When an In atom (bonded to 5 O; 3.33 Å from the defect) at interstitial H (charge -1; as H on metal; nearest metals In at 1.7 Å, In at 3.0 Å, Ga at 3.2 Å, In at 3.3 Å and Zn at 3.6 Å) in amorphous InGaZnO4 with a low mass density of 4.75 g cm⁻³ is calculated with DFT (r2SCAN) (remark: not checked against measurements; a learned potential made the glass; usually not the lowest form at this charge; without the cell's charged background, about 0.2 eV higher per unit of positive charge; with the core hole its sign may differ), the initial-state In 1s core-level shift (CLS) from the mean In binding energy in the defect-free film is -0.03 eV and the defect-induced initial-state shift in the In 1s binding energy of the same atom is 0.06 eV.
When Cu on Si's site in alpha-quartz SiO2 (P3221) (charge 0, spin 3/2, about C2 symmetry, nucleus: O with 1 Si at 1.63 Å and 1 Cu at 1.79 Å, 1.79 Å from the atom with the most spin, mean of 2 alike) is calculated with r2SCAN on HSE06 geometries (remark: in a test radical the isotropic part was over 25% off the all-electron value), the ¹⁷O isotropic hyperfine coupling constant is -24.8 MHz and the axial component of the ¹⁷O hyperfine tensor, (A∥ − A_iso)/2 is -13.2 MHz.